DFT results

[ωB97X-D3(BJ)] gaseous TiCl2(NEtMe)⁻, triplet, anion of: dichloro(ethylmethylamido)titanium: Hirshfeld charge on Ti = 0.17 e, q_Hirshfeld per Cl atom = -0.40 e, sum of Hirshfeld atomic charges over the ethylmethylamido ligand = -0.36 e, Hirshfeld spin population ρ_spin(Ti) = 1.84, Hirshfeld spin population per Cl atom = 0.03, Hirshfeld spin on the ethylmethylamide ligand = 0.10
[r2SCAN] low-density non-crystalline InGaZnO4 (mass density 5.24 g/cm³), O atom (neighbours Ga at 1.84 Å (which has 4 O), Zn at 1.94 Å (4 O), In at 2.08 Å (5 O); 3.29 Å from the defect) at an O vacancy (charge 0; the missing O was bonded to 1 In, 1 Ga and 1 Zn; nearest metals Zn at 1.6 Å, Ga at 1.8 Å, In at 2.5 Å, Zn at 2.6 Å and In at 3.1 Å) (remark: not checked against measurements; a learned potential made the glass; with the core hole its sign may differ): initial-state O 1s core-level binding energy shift relative to the O average in the defect-free film = -0.19 eV, initial-state contribution to the O 1s binding energy shift, referenced to the same atom with no defect present = -0.87 eV
[r2SCAN+rVV10] (La, Ta) co-doped monoclinic Hf0.5Zr0.5O2 (P21/c) with 6.25% La and 6.25% Ta on the cation sites, εxx = εyy = 0% referred to the polar phase's (001) plane, this phase's own lowest-energy orientation, one SQS realization, Hf14Zr14La2Ta2O64: mean Bader charge on La atoms = 2.14 e, mean Bader charge on Hf atoms = 2.72 e, mean Bader charge on Zr atoms = 2.68 e, mean Bader charge on Ta atoms = 3.03 e, mean Bader charge on O atoms = -1.34 e
[B2GP-PLYP-D3(BJ)//ωB97X-D3(BJ)] gas-phase dissociative ionization e⁻ + Hf(CH2SiMe3)Cl3 → HfCl3 + CH2SiMe3⁺ (rearranged) + 2 e⁻ (remark: not checked against measurements): thermochemical threshold at 0 K = 10.08 eV
[PBEsol] Ca-substituted polar orthorhombic HfO2 with Ca on 6.25% of cation sites and 3.12% of the O sites vacant to compensate it, (001) epitaxial film, -2% biaxial strain, alloy modeled by one Hf30Ca2O62 SQS (remark: not checked against measurements): mean static dielectric constant at fixed strain = 20.7, static dielectric constant normal to the film at fixed strain = 22.4, mean optical dielectric constant = 5.02, εa at fixed strain (static, long axis) = 18.5, static dielectric tensor component ε22 at constant strain = 21.1, static relative permittivity εr along the polar c-axis at constant strain = 22.4
[r2SCAN-D4/SMD//B3LYP-D4 with no outer waters] aqueous conversion of [Hg(C3H4N2)(H2O)5]²⁺ (distorted octahedral, singlet, ligand bound by 1 ring N, protonated at ring N) to [Hg(C3H4N2)(H2O)4]²⁺ (square pyramidal, singlet, ligand bound by 1 ring N, protonated at ring N), balanced by liquid water; ligand, in any protonation state: pyrazole (remark: not checked against measurements): Gibbs energy change under standard-state conditions at 25 °C = -4.0 kJ/mol
[ωB97M-V//ωB97X-D3(BJ)] gaseous IrMeF3⁻, anion of: trifluoro(methyl)iridium: ground-state 2S + 1 value = 3
[PBEsol] HfBeSi (P63/mmc), r2SCAN structure: (ρ₀λ)_a, constant mean free path = 41.0 ×10⁻¹⁶ Ω m², c-axis ρ₀λ figure of merit in the constant-mean-free-path approximation = 37.9 ×10⁻¹⁶ Ω m², ρλ product (constant mean free path, from the direction-averaged conductivity) = 39.9 ×10⁻¹⁶ Ω m²
[a collision-limit estimate on r2SCAN-D4//PBE0-D3(BJ)] gas-phase reaction SbMe2(OSiMe3) → SbMe2 + OSiMe3 (remark: not checked against measurements): log₁₀ of the upper-bound high-pressure-limit rate coefficient in s⁻¹ at 200 °C = -18.8, log₁₀ of the upper-bound high-pressure-limit rate coefficient in s⁻¹ at 300 °C = -12.1, log₁₀ of the upper-bound high-pressure-limit rate coefficient in s⁻¹ at 400 °C = -7.5
[LAK with a full core hole on r2SCAN geometries] In-Ga-Zn oxide (amorphous, 4:2:3 metal atomic ratio), O atom (of a hydroxyl; neighbours In at 2.23 Å (which has 5 O), In at 2.26 Å (6 O), In at 2.31 Å (5 O); H at 0.995 Å; 1.0 Å from the defect) at interstitial H (charge +1; as a hydroxyl; nearest metals In at 2.6 Å, In at 2.6 Å, In at 2.7 Å, Ga at 2.8 Å and In at 3.0 Å) (remark: such values missed their lab check; a learned potential made the glass): O K-edge XANES onset shift (same atom, with defect minus without) = 2.12 eV, O K-edge XAS centroid shift vs. the same atom in the defect-free structure = 0.91 eV
[PBEsol ΔSCF on r2SCAN+rVV10 geometries] clean NiSi(010) surface (indexed in Pnma with b as the shortest axis), C atom (in C4H10AlO; bonded to 3 H and C; one of 2 alike) of reacted AlMe2(OiPr) (split into C4H10AlO (on Ni and Si) and CH3 (on Si)), at a coverage of 0.44/nm² (remark: not checked against measurements; the thin slab distorts; the surface is metastable, as it has a lower form; other products may be lower): core-level C 1s binding-energy shift (relative to C bonded to 3 H and C in gaseous AlMe2(OiPr), after adding the adsorbate-free surface's work function) = -0.66 eV
[PBEsol] silicon adatom on a (001)-oriented, Si/Ti-terminated surface of FeB-structure TiSi, non-reconstructed surface, lowest-γ termination (remark: the same calculation in r2SCAN missed its lab check on pure metals' adatoms; this ideal face wouldn't be stable in equilibrium): Em (∥ [010]) = 0.97 eV, Em⊥, migration barrier perpendicular to the [010] direction = 1.77 eV
[r2SCAN] monoclinic Ga2O3, Pt_i (remark: the spin is unsure; a lower state may be missing): number of unpaired electrons per defect of charge +5 = 1, number of unpaired electrons per defect of charge +4 = 0.0, number of unpaired electrons per defect of charge +2 = 0.0, number of unpaired electrons per defect of charge 0 = 0.0
[LAK on r2SCAN geometries] In-Ga-Zn oxide (amorphous, 10:1:1 metal atomic ratio), In atom (bonded to 6 O; 3.15 Å from the defect) at interstitial H (charge -1; as H on metal; nearest metals In at 1.9 Å, In at 2.2 Å, In at 2.6 Å, In at 3.2 Å and In at 3.3 Å) (remark: such values missed their lab check, which had only other elements; a learned potential made the glass; usually not the lowest form at this charge): ¹¹⁵In quadrupolar coupling constant C_Q = 98 MHz
[HSE06 + transition-state theory with a kT/h prefactor] a Si dangling bond (backed by two Si and one O) near the interface of Hf0.5Zr0.5O2/SiO2 on Si(001), 0.5 Å into the Si from interface 4, the lower (001) face of Si against SiO2, total charge 0, reaction: Si• + H2 → Si-H + H (remark: one path at one site in one model; the released atom ends up bonded, not free; this method missed its lab check): log10 kf (kf in s⁻¹, ZPE-corrected) at 125 °C = 1.7, log10 kf (kf in s⁻¹, ZPE-corrected) at 400 °C = 6.5, log10 of the backward rate constant in s⁻¹, including ZPE correction, at 125 °C = -2.5, log10 of the backward rate constant in s⁻¹, including ZPE correction, at 400 °C = 4.0
[RPBE ΔSCF on r2SCAN+rVV10 geometries] bare, distorted (100) surface of cubic TaN, Cl atom (in ClH2Si; bonded to Si, and to Ta of the surface) of reacted SiH2Cl2 (split into ClH2Si (on Ta) and Cl (on Ta)), at a coverage of 0.65/nm² (remark: its lab check passed, but had no case like this; the thin slab distorts; the surface is metastable, as it has a lower form; the slab is probably too thin, so it may be 0.4 eV off; other products may be lower): binding energy Eb of the chlorine 2p3/2 level with respect to the Fermi energy after calibration to one experimental line = 200.04 eV